Simulation summary

At the r²SCAN level, triclinic CaSi₂O₅(011) (outermost layer Si, subsurface O) shows a surface energy σ of 1.37 J m⁻².

According to r2SCAN+rVV10, the (102) surface of chalcostibite CuSbS2 (space group Pnma) (ending in S over 2 Cu) has a surface energy σ of 0.53 J m⁻².

According to r²SCAN, tetragonal germanium phosphide(110) (outermost layer GeP, subsurface GeP) has a surface energy σ of 0.56 J m⁻².

According to r²SCAN, ReAl₆(110) (space group Cmcm) (outermost layer Al, subsurface 2 Al) has a surface energy σ of 1.39 J m⁻².

At the r²SCAN level, La₂Ni₄SnSb₃(112) (space group P4̄m2) (outermost layer NiSb, subsurface La₂Ni₂SnSb) shows a surface energy σ of 0.95 J m⁻².

According to r²SCAN, Ba₂MnZn₂As₂O₂(101) (space group I4/mmm) (outermost layer a half layer of MnO, subsurface As) has a surface energy σ of 0.80 J m⁻².

At the r²SCAN level, L12 Mg₃In(111) (outermost layer Mg₃In, subsurface Mg₃In) shows a surface energy σ of 0.55 J m⁻².

At the r²SCAN level, the (100) surface of EuAsO4 (space group I41/amd) (ending in O over EuAsO2) shows a surface energy σ of 0.60 J m⁻².